Calculated properties

compound & symmetry & system & method & remark & result \\
\hline
ZnLaSi & P-6m2 & - & rev-vdW-DF2 & - & density of states within about 0.2 eV of the Fermi level 0.839 states/eV per atom; mean Fermi velocity 2.921 10⁵ m/s \\
CuPt2Co & - & thin film exposing the (110) face, around 8 angstroms thick, outermost cobalt swapped out for rhodium & LDA & - & density of states within about 0.2 eV of the Fermi level 1.226 states/eV per atom; spin polarisation near the Fermi level -42.21 %; largest spin moment on one atom 1.950 μB \\
La2AsTe & R-3m & (11-20) surface, 11.0 Å film & r2SCAN & - & density of states within about 0.2 eV of the Fermi level 0.459 states/eV per atom \\
NiSb2 & Pa-3 & (0 0 1) surface, 6.2 Å slab & PBEsol & - & density of states within about 0.2 eV of the Fermi level 0.321 states/eV per atom \\
Al4Rh5Zr & P4/mmm & (1 1 0) surface, 8.4 Å slab & HISS & - & density of states within about 0.2 eV of the Fermi level 0.396 states/eV per atom \\
PdSr3Ba2 & Immm & (1 0 0) surface, 6.6 Å slab & r2SCAN+SOC & - & density of states within about 0.2 eV of the Fermi level 1.160 states/eV per atom \\
TiTe & Pnma & (0 1 0) surface, 11.0 Å slab & HSE06 & - & density of states within about 0.2 eV of the Fermi level 0.375 states/eV per atom \\
ZnNiRhV & P4mm & (1 1 0) surface, 7.7 Å slab & PBEsol & - & density of states within about 0.2 eV of the Fermi level 0.870 states/eV per atom \\
AgAu5Sc6 & - & thin film exposing the (010) face, approximately 7 Å thick, {110} in cubic notation, with lithium replacing the outermost gold & r2SCAN & - & density of states within about 0.2 eV of the Fermi level 1.288 states/eV per atom \\
NbTa2P3 & - & thin film exposing the (10-10) face, ~10 Å slab cut parallel to {11-20} of the hexagonal parent structure, with Mo occupying the outermost Ta sites & HISS+SOC & - & density of states within about 0.2 eV of the Fermi level 0.424 states/eV per atom \\
Ti3Zr2N5 & Immm & (0 1 0) surface, 8.8 Å slab & r2SCAN+SOC & - & density of states within about 0.2 eV of the Fermi level 0.495 states/eV per atom \\
PtNi & I41/amd & (0 0 1) surface, 3.8 Å slab & r2SCAN & - & density of states within about 0.2 eV of the Fermi level 1.209 states/eV per atom; spin polarisation near the Fermi level -74.17 %; largest spin moment on one atom 1.018 μB; orbital moment of the most magnetic element 0.035 μB \\
Sr4Sn2Bi5 & P2/m & (001) surface, 9.9 Å film & MS0 & - & density of states within about 0.2 eV of the Fermi level 0.604 states/eV per atom \\
SnPt2Y2 & P4/mbm & - & HISS+SOC & - & density of states within about 0.2 eV of the Fermi level 0.363 states/eV per atom \\
Sn4RhLa2 & Amm2 & (1 1 0) surface, 8.1 Å slab & HSE06 & - & density of states within about 0.2 eV of the Fermi level 0.511 states/eV per atom \\
Al3Ag3Co2 & Cm & - & HSE06 & - & density of states within about 0.2 eV of the Fermi level 0.224 states/eV per atom; spin polarisation near the Fermi level -5.63 %; largest spin moment on one atom 1.901 μB \\
InAgBa4 & P4/mmm & (1 0 1) surface, 7.9 Å slab & HISS & - & density of states within about 0.2 eV of the Fermi level 0.771 states/eV per atom \\
Y3IrPd2Al3 & P-62m & (10-10) surface, 6.0 Å film & HSE06 & - & density of states within about 0.2 eV of the Fermi level 0.426 states/eV per atom \\
Zn6Pt3Sr2 & - & thin film exposing the (10-10) face, ~13 Å thick, indexed on the ordered crystal's axes, outermost Pt replaced by Ag & PBEsol & - & density of states within about 0.2 eV of the Fermi level 0.424 states/eV per atom \\
PtN2 & - & thin film exposing the (001) face, around 12 angstroms thick, outermost nitrogen swapped out for phosphorus & TM & - & density of states within about 0.2 eV of the Fermi level 0.346 states/eV per atom \\
In4Au5Co & Cm & (0 1 0) surface, 6.6 Å slab & r2SCAN & - & density of states within about 0.2 eV of the Fermi level 0.394 states/eV per atom; spin polarisation near the Fermi level -3.72 %; largest spin moment on one atom 1.974 μB \\
GaNi2Ti2 & P4/mbm & (1 0 1) surface, 9.6 Å slab & r2SCAN+rVV10 & - & density of states within about 0.2 eV of the Fermi level 0.696 states/eV per atom \\
La2Pd6B & P-3m1 & (0001) surface, 5.3 Å film & HSE06 & - & density of states within about 0.2 eV of the Fermi level 0.295 states/eV per atom \\
Sn5Pt2 & R-3m & - & r2SCAN+SOC & - & density of states within about 0.2 eV of the Fermi level 0.357 states/eV per atom \\
Co3WTi4 & P4/mmm & (1 1 0) surface, 4.3 Å slab & r2SCAN+rVV10 & - & density of states within about 0.2 eV of the Fermi level 0.868 states/eV per atom \\
LaPdAuAg & R3m & - & HSE06 & - & density of states within about 0.2 eV of the Fermi level 0.333 states/eV per atom; mean Fermi velocity 6.656 10⁵ m/s \\
AlNiRhY2 & - & thin film exposing the (100) face, approximately 8 Å thick, indexed in the unit cell of the ordered structure & PBEsol & - & density of states within about 0.2 eV of the Fermi level 0.864 states/eV per atom \\
RuNb2Te4 & C2/m & - & HSE06 & - & density of states within about 0.2 eV of the Fermi level 0.277 states/eV per atom \\
ScNiAlN & P4/nmm & (100) surface, 9.9 Å film & MS-B86bl & - & density of states within about 0.2 eV of the Fermi level 0.489 states/eV per atom \\
NbPtGe & Pnma & (010) surface, 5.9 Å film & v2-sregTM & - & density of states within about 0.2 eV of the Fermi level 0.769 states/eV per atom \\
AgZn4 & I4/m & (110) surface, 4.3 Å film & PBEsol & doubtful & density of states within about 0.2 eV of the Fermi level 0.395 states/eV per atom \\
Sr2Ir2CuSi3 & Amm2 & (010) surface, 8.4 Å film & HSE06 & - & density of states within about 0.2 eV of the Fermi level 0.470 states/eV per atom \\